First-principles data

DFT-r2SCAN gives Fr2SiF6 (Fm-3m) a mean atomic volume of 20.8 Å3/atom.

r2SCAN + SOC predicts that Hf3Mn2Fe (P4/mmm) has an orbital magnetic moment of manganese with spins along c of -0.035 Bohr magnetons, an orbital magnetic moment of iron with spins along c of 0.016 Bohr magnetons, a local orbital moment on Mn for spin quantisation along the a axis of -0.034 Bohr magnetons and a local orbital moment on Fe for spin quantisation along the a axis of 0.004 Bohr magnetons.

DFT-r2SCAN predicts that Mg4Bi (I4/m) has an average net Bader charge per Mg atom of 0.67 e and an average net Bader charge per Bi atom of -2.70 e.

DFT-r2SCAN gives WPd2Cu (R3m) a lightness (L*) of 81, a CIELAB a* (+ red, − green) of 0.00, a CIE 1976 b* coordinate of 0.00 and a C*ab of 0.00.

DFT-r2SCAN gives Sr5Ca2 (C2/m) a mean atomic volume of 52.6 Å3/atom.

r2SCAN+U gives Cr3TeO8 (P6_3mc) a magnitude of the Cr spin magnetic moment with spin-orbit coupling of 2.21 Bohr magnetons and a total spin magnetic moment with spin-orbit coupling of 8.00 μB per formula unit.

r2SCAN+U gives Mg14NiCrO16 (P4/mmm) an unscreened plasma frequency of 1.27 eV, a vF,rms of 4.45 ×10⁵ m/s, a resistivity–mean free path product (ρλ) of 136 ×10⁻¹⁶ Ω m², a smallest principal plasma frequency of 0.03 eV, a maximum Drude plasma frequency of 2.20 eV and a resistivity scaling figure of merit ρλ for the best axis of 45.4 ×10⁻¹⁶ Ω m².

DFT-r2SCAN gives MgIr3Al2 (P4/mmm) an occupation n_5d per Ir atom of 8.3, an occupied Ir 5d band center relative to the Fermi level of -2.96 eV, an occupation n_3p per Al atom of 2.2 and an occupied Al 3p band center relative to the Fermi level of -4.68 eV.